When the reaction SiH3Br* → SiH2Br* + H* on Si-terminated tetragonal WSi2(112) is calculated with r2SCAN+rVV10//rev-vdW-DF2 (remark: the same calculation in rev-vdW-DF2 missed its lab check), the activation barrier from the adsorbed reactant is 0.40 eV and the energy of the transition state relative to the gas-phase reactant is -0.02 eV.

We ran rev-vdW-DF2 on the reaction SiH2(CH3)2* → SiH(CH3)2* + H* on Mo(110) (remark: this method missed its lab check; it probably has a faster way to split) and found that its activation barrier from the adsorbed reactant is 0.02 eV and its energy of the transition state relative to the gas-phase reactant is -2.10 eV.